First-principles data

According to hybrid DFT (HSE06), interstitial H near the interface of nitrided SiO2 on 4H-SiC(11-20) (2.3 Å into the amorphous SiO2 from interface 1, bonded to 1 N at charge +1, bonded to 1 Si at charge -1) (remark: one site in one model; a metastable level; its depth differs with its charge; this method missed its lab check; includes rebonding) has a vertical charge transition level (charge -1 to 0) above the valence-band maximum of 4H-SiC of -0.19 eV, an E_relax after vertical transition (-1 → 0) of 1.71 eV and a ΔQ (0/-1) of 5.9 amu^½ Å.